H elimination from adsorbed SiH3Cl to adsorbed SiH2Cl on Si-terminated IrSi(011) (lattice axes b < a < c) carrying 8.9 Cl/nm² (1.57 nm² cell) was studied in harmonic transition-state theory on optB88-vdW//rev-vdW-DF2 (remark: the same calculation in rev-vdW-DF2 missed its lab check on clean surfaces' barriers; the layer rearranges into a higher form than its reference, and a lower one may exist; the saddle has no imaginary mode on a rigid slab; DFT didn't follow the whole path), where its log₁₀(k_−1/s⁻¹), reverse step, per site with θ = 1 for each reacting adsorbate, T = 300 °C equals 1.1.